First-principles data

α-Al₂O₃ (space group R3̄c), substitutional Sn impurity at the Al site (SnAl), overall spin moment 0 μB when the defect charge is +1, 1 μB when it is 0 | DD-r²SCAN (remark: one charge is never the lowest (negative U); such values missed their lab check) | vertical transition energy for radiative electron capture, initial charge state +1 0.98 eV | Franck-Condon photoionization energy for electron release from charge 0 4.91 eV | vertical PL energy, valence band hole captured by the defect at q = 0 5.24 eV | optical ionization energy (vertical) for hole detrapping from charge +1 9.17 eV